Within r²SCAN, AgYO [Cmce] is found to have a light transmittance τv of a 10 nm layer of 58 %.